a mean-field microkinetic model on optB88-vdW//rev-vdW-DF2 (worse than guessing on published processes) gives the NiCl2/SiH2Cl2 thermal ALD process for Ni2Si on Ni-terminated δ-Ni2Si(100) (indexed with b < a < c) (doses: 10 Pa for 2 s then 100 Pa for 10 s, with 5 s purges) (remark: this model missed its lab check; growth from the precursor alone may be false; some by-products' volatility is assumed; saturation is unsure, as dense layers rebuild the surface; unlimited, CVD-like growth from an endless supply of gas, off the film's composition; the amount may depend on the film's assumed reach) a net GPC (Ni, 400 °C) of 47 atoms/nm² and a net GPC (Si, 400 °C) of 93 atoms/nm².

a mean-field microkinetic model on optB88-vdW//rev-vdW-DF2 (worse than guessing on published processes) predicts that thermal ALD of NiSi on Ni/Si-terminated NiSi(111) from Ni(CH2CHCH2)2, then SiH3N(CH3)2 (doses: 10 Pa for 2 s then 100 Pa for 10 s, with 5 s purges) (remark: this model missed its lab check; growth from the precursor alone may be false; the model has no sink for the precursor's carbon, so any that stays limits growth; unlimited, CVD-like growth from an endless supply of gas, off the film's composition, with solid C favoured; the amount may depend on the film's assumed reach; the precursor alone deposits more if its residues can form a compound) has a net GPC (Ni, 400 °C) of 37 atoms/nm² and a net GPC (Si, 400 °C) of 75 atoms/nm².